## GaTeCl (#58)
PBE+D3(BJ) results
calculated direct gap Eg,dir: 2.149 eV